Calculated properties

| Crystal | Symmetry | Case | Method | Result |
|---|---|---|---|---|
| caesium silver antimony iodide | P4/mmm | 2 GPa | DFT (PBE) | ΔV/V0 -9.807 % |
| SrPbAsBr | Pmm2 | - | PBE+D3(BJ) | lowest q = 0 optical phonon frequency ν_opt (minus sign if imaginary) -30.22 cm-1 |